Calculated properties

tetragonal Pd<sub>5</sub>AuIn<sub>4</sub> (P4/mmm), Pd<sub>Au</sub><sup>0</sup> defect, 40-atom supercell, referenced to the pure elements by r2SCAN meta-GGA → formation energy 0.00 eV
monoclinic HfTiGe<sub>4</sub> (C2/m), (1 1 0) surface, 8.9 Å thick film by HSE06 hybrid DFT → theoretical band gap 0.00 eV
SnGe3Si6 (Imm2), P substituting for Si (site 1 of 6), 1 in 18 by r2SCAN meta-GGA → lattice constant a 3.953 Å, lattice constant b 3.963 Å, lattice constant c 28.06 Å, mean distance from the doped site to its 4 nearest neighbours 2.370 Å, change in volume per atom -0.709 %
SrNiO3 (Pm-3m), Zn substituting for Ni, 1 in 8 by r2SCAN meta-GGA → substitution energy -0.11 eV
monoclinic Y<sub>8</sub>Zn<sub>2</sub>In (C2/m), (1 1 0) surface, 4.8 Å thick film by HSE06 hybrid DFT → density of states within about 0.2 eV of the Fermi level 0.977 states/eV per atom
monoclinic HfPdSi (P2<sub>1</sub>/m), Vac<sub>Hf</sub><sup>0</sup> defect (next to 5 Hf, 5 Pd and 5 Si), 36-atom supercell, referenced to the pure elements by DFT (PBEsol) → formation energy 3.68 eV
tetragonal Sc<sub>2</sub>CdSe<sub>4</sub> (I4<sub>1</sub>/amd), Ti<sub>Sc</sub> defect, on 1 of 8 sublattice sites by r2SCAN meta-GGA → largest spin moment on one atom 0.856 μB
hexagonal Ti<sub>6</sub>ZnTe<sub>2</sub> (P-62m), (10-10) surface, 12.2 Å thick film by r2SCAN meta-GGA → mean distance to the nearest neighbour 2.643 Å, distance between the film's outermost nuclei 10.48 Å, shortest distance between two atoms 2.483 Å
rhombohedral CaCu<sub>3</sub>S<sub>3</sub> (R-3), Sc<sub>Ca</sub> defect, on 1 of 8 sublattice sites by r2SCAN meta-GGA → lattice constant a 6.602 Å, lattice constant c 19.62 Å, mean distance from the doped site to its 6 nearest neighbours 2.670 Å, change in volume per atom -1.368 %
TlCrOsO6 (P312), neutral Cr interstitial, 27-atom cell by DFT (PBEsol) → theoretical gap between filled and empty levels 0.000 eV
orthorhombic Ta<sub>5</sub>Au (Cmmm), (1 0 0) surface, 6.9 Å thick film by EAM (force field) → surface energy 2.04 J/m2
trigonal zinc sulphide (ZnS) (P3m1), vanadium-on-Zn substitution (site 3 of 8), on 1 of 24 sublattice sites by vdW-DF2 → net spin moment of the cell 2.991 μB, largest spin moment on one atom 2.373 μB